## H interstitial near where Al2O3 meets the (110) face of In0.5Ga0.5As, 0.1 Å into the amorphous Al2O3 from interface 2, the lower (110) face of In0.5Ga0.5As against Al2O3, bonded to 1 As at charge +1, bonded to 1 As at charge -1
TASK results
remark: one site in one model; one charge is only metastable; not converged with the cell's size; the same calculation in HSE06 missed its lab check
0/-1 CTL relative to the In0.5Ga0.5As VBM: -0.35 eV